First-principles data

When an O atom (bonded to 1 In and 2 Ga; 2.60 Å from the defect) at an O vacancy holding one H (charge -1; as H on metal; the missing O was bonded to 1 In and 2 Ga; nearest metals Ga at 1.7 Å, In at 1.8 Å, Ga at 2.2 Å, Ga at 3.2 Å and Ga at 3.3 Å) in amorphous In-Ga oxide (In:Ga = 1:5) is calculated with r2SCAN meta-GGA (remark: not checked against measurements; a learned potential made the glass; metals trap two of the electrons, and in HSE06 such forms are almost never as stable as charge +1; without the cell's charged background, about 0.2 eV higher per unit of positive charge; with the core hole its sign may differ), the initial-state O 1s binding-energy shift (relative to its element's mean in the defect-free film) is 0.12 eV and the initial-state O 1s binding-energy shift (relative to the same atom without the defect) is -0.09 eV.
We ran r2SCAN meta-GGA on an O atom (bonded to 3 In and 1 Zn; 3.57 Å from the defect) at an O vacancy holding one H (charge +1; as H on metal; the missing O was bonded to 2 In and 1 Ga; nearest metals Ga at 1.7 Å, In at 2.4 Å, In at 2.6 Å, In at 3.3 Å and In at 3.6 Å) in amorphous In-Ga-Zn oxide (In:Ga:Zn = 4:1:1) (remark: not checked against measurements; a learned potential made the glass; without the cell's charged background, about 0.2 eV higher per unit of positive charge; with the core hole its sign may differ) and found that its initial-state O 1s binding-energy shift (relative to its element's mean in the defect-free film) is 0.11 eV and its initial-state O 1s binding-energy shift (relative to the same atom without the defect) is -0.04 eV.